Simulation summary

| Crystal | Space group | Case | Functional | Remark | Surface formation energy [J m-2] | lab value |
|---|---|---|---|---|---|---|
| SnGeSb2Te5 | Cm | (010) surface, 9.1 Å film | DFT (PBEsol) | - | 0.28 | - |
| zinc-blende CdTe | F-43m | (110) surface, 13.9 Å film | revPBE | doubtful: it includes the strain energy of another functional's geometry | 0.12 | - |
| W₃Ag(0 1 0) | Cmmm, orthorhombic | 4.4 Å film | DFT (PBE) | doubtful: it includes the strain energy of another functional's geometry | 2.14 | - |
| CuAu-type MgIn(1 1 0) | - | 9.3 Å film | DFT (PBE) | - | 0.54 | - |
| AlN | Fm-3m | (110) surface, 7.2 Å film | SevenNet-l3i5 (machine-learned potential) | - | 3.14 | - |
| wurtzite AlAs(112̄0) | - | 16.0 Å film | DFT (PBEsol) | - | 0.74 | - |
| Na₄ZrCO₆(1 0 0) | C2, monoclinic | 14.0 Å film | DFT (PBE) | - | 0.46 | - |
| ScZrGa2 | Pmmm | (110) surface, 9.6 Å film | DFT (PBEsol) | - | 1.43 | - |
| antifluorite Ir₂P(1 1 1) | - | 16.1 Å film | rev-vdW-DF2 | doubtful: it includes the strain energy of another functional's geometry | 2.20 | - |
| TiPtSi₂(1 0 0) | Pmn2₁, orthorhombic | 6.1 Å film | optB88-vdW | doubtful: it includes the strain energy of another functional's geometry | 1.19 | - |
| Na3As-type Rb₃As(0001) | P6₃/mmc, hexagonal | 10.9 Å film | WC | doubtful: it includes the strain energy of another functional's geometry | 0.29 | - |
| CoNiCu(1 1 0) | I4mm, tetragonal | 7.0 Å film | MACE-MPA-0 (machine-learned potential) | - | 2.04 | - |
| PdNiSi₂(0 1 0) | Pmn2₁, orthorhombic | 16.1 Å film | SevenNet-l3i5 (machine-learned potential) | - | 1.25 | - |
| B1 LiCl(1 1 0) | - | 19.7 Å film | DFT (PBEsol) | - | 0.37 | - |
| vacancy-ordered double perovskite Cs₂SnI₆(1 1 1) | - | 20.0 Å film | DFT (PBEsol) | - | 0.06 | - |
| WMo(0 1 0) | Cmmm, orthorhombic | 9.0 Å film | DFT-LDA | doubtful: it includes the strain energy of another functional's geometry | 3.41 | - |
| InTe(1 1 0) | C2/m, monoclinic | 8.3 Å film | WC | doubtful: it includes the strain energy of another functional's geometry | 0.24 | - |
| WZ InP(112̄0) | - | 6.3 Å film | vdW-DF-cx | doubtful: it includes the strain energy of another functional's geometry | 0.74 | InP (F-43m): surface energy = 0.86 J/m² ((110) face, fracture surface energy) |
| Ga₂AlPSb₂(112̄0) | P3m1, trigonal | 4.2 Å film | PET-OMAD-S (machine-learned potential) | - | 0.48 | - |
| NaLaOSe(112̄0) | R3m, rhombohedral | 6.0 Å film | DFT (PBE) | - | 0.55 | - |
| InAl₃N₄(0 1 0) | Cm, monoclinic | 4.8 Å film | PET-OMAD-S (machine-learned potential) | - | 1.99 | - |
| Fe₂Co(0 1 0) | Fmmm, orthorhombic | 6.0 Å film | AM05 | doubtful: it includes the strain energy of another functional's geometry | 3.03 | - |
| NaLaTe₂(101̄0) | R3̄m, rhombohedral | 4.0 Å film | PET-OMat-S+D3(BJ) (machine-learned potential) | - | 0.68 | - |
| Ga4AlP4As | Imm2 | (100) surface, 5.8 Å film | PET-OMat-S (machine-learned potential) | - | 0.77 | - |
| Cu₂InAlO₄(101̄0) | P3̄m1, trigonal | 8.0 Å film | DFT (PBEsol) | - | 0.64 | - |
| Ru₂GaP(1 0 0) | P2₁, monoclinic | 14.1 Å film | DFT (PBE) | doubtful: it includes the strain energy of another functional's geometry | 1.92 | - |
| Cd₂HgSSe₂(1 0 0) | Imm2, orthorhombic | 8.5 Å film | PET-OMAD-S (machine-learned potential) | - | 0.30 | - |
| beta-Ga₂O₃(1 0 0) | C2/m, monoclinic | 17.9 Å film | revPBE | doubtful: it includes the strain energy of another functional's geometry | 0.25 | - |
| delta-Pd₂Al₃(0001) | - | 20.9 Å film | SevenNet-0 (machine-learned potential) | - | 1.23 | - |
| CsBSe3 | P21/c | (001) surface, 6.1 Å film | PET-OMat-S+D3(BJ) (machine-learned potential) | - | 0.31 | - |
| cubic Ag₂O(1 1 1) | Pn3̄m, cubic | 8.1 Å film | DFT-LDA | doubtful: it includes the strain energy of another functional's geometry | 0.74 | - |
| IrTe₂(0 0 1) | C2/m, monoclinic | 8.8 Å film | r2SCAN meta-GGA | doubtful: it includes the strain energy of another functional's geometry | 0.81 | - |